First-principles data

Within PBEsol, the (11-20) surface plane of Al2CS (space group R-3m) (6.4 Å film) is found to have a valence band maximum below the vacuum level of 4.7 eV.
Within PBE+D3, a (110) film of InAs (about 9 Å thick) is found to have a valence band maximum below the vacuum level of 4.9 eV.